Q: What does r2SCAN ΔSCF on r2SCAN+rVV10 geometries give for an F atom (bonded to N; one of 3 alike) of intact adsorbed NF3 on bare monoclinic ZrO2(-111) (coverage 0.75 per nm²) (remark: not checked against measurements; at best metastable, as a reacted form is lower; less sure, as electrons probably drifted into a level that the hole pulls down)?
A: The F 1s XPS chemical shift referenced to the F atom bonded to N in the free NF₃ molecule is -1.00 eV and the final-state relaxation contribution to the F 1s chemical shift from fluorine bonded to nitrogen in the free NF₃ molecule is -1.94 eV.

Task: estimate the r2SCAN ΔSCF on r2SCAN+rVV10 geometries result for an F atom (bonded to 5 Mg of the surface) of the adsorbed product of the step WF6 → WF5* + F* on bare MgO(100) surface (surface concentration Γ = 0.71 nm⁻²) (remark: not checked against measurements; the product may have lower forms).
Answer: F 1s XPS chemical shift referenced to the F atom bonded to W in the free WF₆ molecule -3.06 eV, initial-state contribution to the F 1s core-level shift relative to F bonded to W in gas-phase WF₆ -2.36 eV and final-state relaxation contribution to the F 1s chemical shift from fluorine bonded to tungsten in the free WF₆ molecule -0.70 eV

Task: estimate the HSE06 ΔSCF on r2SCAN+rVV10 geometries result for an F atom (bonded to Al of the surface; accepting 2 H bonds from O) of reacted HF (split into F (on Al) and H (on O)) on hydroxyl-covered α-Al₂O₃(11̄02) bearing 4.1 bridging and 4.1 terminal OH per nm² (surface concentration Γ = 0.82 nm⁻²) (remark: not checked against measurements; other products may be lower).
Answer: F 1s XPS chemical shift referenced to the F atom bonded to H in the free HF molecule -4.54 eV

Q: What does PBEsol ΔSCF on r2SCAN+rVV10 geometries give for an F atom (bonded to Ti of the surface; one of 3 alike) of reacted hexafluorobutadiene (split into C4F3 (on Si and Ti) and 3 × F (on Ti)) on clean C54 TiSi₂(001) surface (surface concentration Γ = 0.64 nm⁻²) (remark: not checked against measurements; the thin slab distorts; the surface is metastable, as it has a lower form; other products may be lower)?
A: The ΔEB(F 1s) + Φ(adsorbate-free surface), relative to the average over 6 F bonded to C in gaseous C₄F₆ is -6.94 eV.